Q: What does GGA-PBEsol give for MgHg4Te5 (I-4m2)?
A: The calculated band-gap energy is 0.00 eV.

Q: What does r²SCAN give for Nb2Ta3TiC6 (P3m1)?
A: The crystal density is 10.67 g/cm³, the mean nearest-neighbour (NN) spacing is 2.218 Å, the cell parameter a is 3.148 Å, the c-axis length is 15.39 Å and the mean distance between the titanium site and the 6 closest atoms is 2.202 Å.